Computed values

| compound | symmetry | functional | g(EF) [per eV per atom] |
|---|---|---|---|
| tetragonal AlMn2V | P4/mmm, No. 123 | DFT (r2SCAN) | 0.38 |
| rhombohedral Co3La2Sn | R-3m, No. 166 | DFT (r2SCAN) | 0.72 |
| Sr2Mg5In5 | Pmmm | DFT (r2SCAN) | 0.38 |
| orthorhombic LaPd5Sb2 | Immm, No. 71 | DFT (r2SCAN) | 0.58 |